At the AM05 level, LuTaO₄ (space group #115) (remark: doubtful) shows an electron effective mass of 0.69 electron masses.